| compound | symmetry | system | functional | remark | result |
|---|---|---|---|---|---|
| intermediate in the gas-phase ligand metathesis CrO$_{2}$Cl$_{2}$ + AlH(CH$_{3}$)$_{2}$ → CrH(O)$_{2}$Cl + Al(CH$_{3}$)$_{2}$Cl | - | singlet spin state, old bonds retained alongside the new | ωB97X-D3(BJ) | - | Cr-Cl distance (bond that the reaction breaks) 2.41 Å; Cr-Cl Mayer bond order (bond that the reaction breaks) 0.61; Al-H distance (bond that the reaction breaks) 1.79 Å; Al-H Mayer bond order (bond that the reaction breaks) 0.26; Cr-H distance (bond that the reaction forms) 1.62 Å; Cr-H Mayer bond order (bond that the reaction forms) 0.61 |
| β-Si3N4(0001) with 6.0 NH2 and 6.0 NH per nm² | - | band of the twist of NH2 bonded to Hf and Si (mixed with the wag of NH2 bonded to Hf and Si; the higher in wavenumber of 2 such; one mode per cell) at the reacting site before the step N-HfCl2(NH2)* + NH3 → N-HfCl(NH2)2* + HCl (earlier: HfCl4 binds at N-H and loses Cl as HCl, then NH3 replaces the grafted group's Cl with NH2, releasing HCl), 1.5 nm² cell | r²SCAN+rVV10 | such values missed their lab check in r2SCAN+rVV10 | harmonic wavenumber 1098 cm-1 |
| alpha-quartz GeO$_{2}$ | P3$_{1}$21 | complex formed by an Al atom occupying a Ge lattice site and a Si atom occupying a Ge lattice site, charge +1, spin 1, about C1 symmetry, nucleus: O with 1 Al at 1.84 Å and 1 Ge at 1.86 Å, with the most spin | HSE06 | - | isotropic ¹⁷O hyperfine coupling a -24.9 MHz; axial ¹⁷O hyperfine coupling b (A∥ = a + 2b) -64.2 MHz; quadrupole coupling eQVzz/h of ¹⁷O -13.4 MHz; field-gradient asymmetry η 0.69; net spin on the atom (in its Voronoi cell) 0.864 electrons; net s spin on the atom (in its PAW sphere) 0.013 electrons |
| ZnMgO$_{2}$ | Pmc2$_{1}$ | Be atom occupying a Mg lattice site, alloy with an ordered atomic arrangement | r²SCAN with HSE06 band edges + a polaron self-interaction correction | the host's gap may be too narrow | transition level above valence band (+1/0) 0.38 eV; transition level below conduction band (+1/0) 3.48 eV |
| alpha-cristobalite SiO$_{2}$ (101) surface carrying 4.9 × 10¹⁴ single silanols/cm² | - | band of the O-H stretch of hydrogen-bonded OH bonded to Si (one mode per cell) at the reacting site before the step O-HfCl3* + tBuOH → O-HfCl2(OtBu)* + HCl (earlier: HfCl4 binds at O-H and loses Cl as HCl), 1.6 nm² surface cell | r²SCAN+rVV10 | not checked against measurements | infrared intensity (per cell, field normal to the surface) 110 km/mol |
| interstitially incorporated V in amorphous W$_{2}$C | - | initially placed in the largest voids and relaxed, averaged over sites | r2SCAN | a learned potential made the glass | Bader charge of V (at the easiest hop's saddle) 1.05 e; Bader volume of V (at the easiest hop's saddle) 9.4 Å³; magnetic moment of V (at the easiest hop's saddle) 0 μB; distance from V to its nearest atom (at the easiest hop's saddle) 2.00 Å |
| rocksalt MgO | - | complex formed by a Sc atom occupying a Mg lattice site and a Mg monovacancy, minimum-energy configuration at every charge state | DD-r²SCAN | not checked against measurements | transition level above valence band (+1/0) 1.48 eV; pressure coefficient of the transition level's height above the valence band (+1/0) -6 meV/GPa; pressure coefficient of the transition level's depth below the conduction band (+1/0) 70 meV/GPa |
| (OH + H)/Si(100)-(2×1) (one pair per dimer, all OH on one side of the row) | - | Hf atom (bonded to 4 N, and to O of the surface) of intact adsorbed Hf(NEtMe)4, 0.42 nm⁻² coverage | HSE06 ΔSCF on r²SCAN+rVV10 geometries | its lab check passed, but had no case like this; the surface is metastable, as it has a lower form; its calibration, in a metal, may not carry over; at best metastable, as a reacted form is lower; less sure for a transition metal in a compound | core-level Hf 4f7/2 binding energy (from the vacuum level of the adsorbate-free surface, calibrated to one measured line) 19.94 eV |